Simulation summary

HSE06-D3(BJ)//r2SCAN+rVV10 run on a-HfO2 with a surface OH coverage of 6.7 per nm², ethanol adsorbed, 1.19 nm² supercell (remark: not checked against measurements; one patch of a glass that a learned potential made) finished: molecular adsorption energy (negative if bound) = -1.16 eV